## CuB5S4 (I-4)
DFT-r2SCAN results
net moment: 0.00 μB/atom

## monoclinic CeAs₅ (No. 11)
DFT-r2SCAN results
remark: the magnetic order is undecided
net moment: 0.00 μB/atom

## tetragonal Pd₂NpGe₂ (No. 139)
DFT-PBE results
net moment: 0.00 μB/atom

## monoclinic CsAs₂F₇ (No. 12)
DFT-r2SCAN results
net moment: 0.00 μB/atom

## BaNbO(IO3)5 (Cc)
r2SCAN+rVV10 results
net moment: 0.00 μB/atom

## MgBe2H6 (I4/mcm)
DFT-r2SCAN results
net moment: 0.00 μB/atom

## RaFeO3 (C2/m)
r2SCAN+U results
net moment: 0.00 μB/atom

## orthorhombic MoMg₃N₄ (No. 63)
DFT-r2SCAN results
net moment: 0.00 μB/atom